Calculated properties

| Formula | Case | Method | Remark | Initial-state O 1s core-level binding energy shift relative to the O average in the defect-free film [eV] | Initial-state O 1s core-level binding energy shift relative to the same atom in the defect-free structure [eV] |
|---|---|---|---|---|---|
| amorphous InGaZnO4 of low density (5.53 g/cm³) | O atom (bonded to 1 In, 1 Ga and 1 Zn; 3.65 Å from the defect) at an O vacancy (charge +2; the missing O was bonded to 1 Ga and 2 Zn; nearest metals Zn at 2.3 Å, Ga at 2.3 Å, Ga at 3.0 Å, Zn at 3.2 Å and Ga at 3.8 Å) | DFT (r2SCAN) | not checked against measurements; a learned potential made the glass; includes a lasting rearrangement of the glass; without the cell's charged background, about 0.2 eV higher per unit of positive charge; with the core hole its sign may differ | -0.29 | 0.25 |